{"compound": "scandium aluminate perovskite", "space_group": "Pnma", "system": "Mn substituting for Sc, substitution level 1/8", "method": "PBEsol+U", "total spin magnetic moment of the cell [μ_B]": 4, "maximum spin magnetic moment on a single atom [μ_B]": 3.971}
{"compound": "Zr2Ti2C3 (zirconium titanium carbide)", "space_group": "C2/m", "system": "(010) surface, film 4.8 angstroms in thickness", "method": "r2SCAN", "near-Fermi-level density of states (DOS, window half-width ≈ 0.2 eV) [states/eV per atom]": 0.567}